Formula & Case & Functional & Remark & Initial-state O 1s binding energy relative to the average for oxygen in the defect-free film [eV] & O 1s BE shift (initial state only, same atom, defective minus pristine) [eV] \\
\hline
InGaZnO$_4$ in a low-density amorphous state at 5.53 g/cm³ & O atom (bonded to 1 In, 1 Ga and 1 Zn; 2.98 Å from the defect) at an O vacancy (charge +2; the missing O was bonded to 3 Ga and 1 Zn; nearest metals Ga at 2.1 Å, Zn at 2.3 Å, Ga at 2.4 Å, Ga at 2.4 Å and Ga at 3.1 Å) & DFT (r2SCAN) & not checked against measurements; a learned potential made the glass; without the cell's charged background, about 0.2 eV higher per unit of positive charge; with the core hole its sign may differ & 0.02 & 0.24 \\